Crystal  Symmetry  Functional  Remark  Heat of formation [eV per atom]  experimental value
HfTaSi  No. 46  rev-vdW-DF2  doubtful: it includes the strain energy of another functional's geometry  -0.63  -
CsRbPtI6  No. 216  PET-MAD-S 1.6 (machine-learned potential)  -  -1.11  -
Cd3SeTe2  No. 44  DFT-PBEsol  -  -0.44  -
PtPdTe4  No. 14  DFT-PBE  doubtful: it includes the strain energy of another functional's geometry  -0.26  -
Tl2VCS  No. 187  DFT (LDA)  -  0.28  -
ordered Mg0.5Cd0.25Zn0.25O  No. 6  SevenNet-l3i5 (machine-learned potential)  -  -1.90  -
FeTeSe  No. 31  DFT-PBEsol  doubtful: it includes the strain energy of another functional's geometry  -0.29  -
Be6P2BiAs  No. 42  SevenNet-0 (machine-learned potential)  -  -0.08  -
sulvanite-type copper vanadium selenide  -  DFT (LDA)  -  -0.45  -
β-diantimony tetroxide  -  MACE-MPA-0 (machine-learned potential)  -  -1.55  Sb2O4 (cervantite, Pna21): formation enthalpy = -907.5 kJ/mol (298.15 K)
Pd2Se3S  Pc  DFT (LDA)  doubtful: it includes the strain energy of another functional's geometry  -0.28  -
Cd4ZnS5  Cm  MS2  doubtful: it includes the strain energy of another functional's geometry  -0.64  -
Ti3Sn  No. 63  DFT-PBEsol  -  -0.36  -
delta-gallium(II) selenide  -  PBE+D3  doubtful: it includes the strain energy of another functional's geometry  -0.63  GaSe (phase not stated): formation enthalpy = -146.4 kJ/mol (298 K)
Sc3InGa2N6  No. 10  PET-MAD-S 1.6 (machine-learned potential)  -  -1.11  -
ordered Hf0.5Zr0.5Si  No. 31  PET-OMAD-S (machine-learned potential)  -  -0.97  -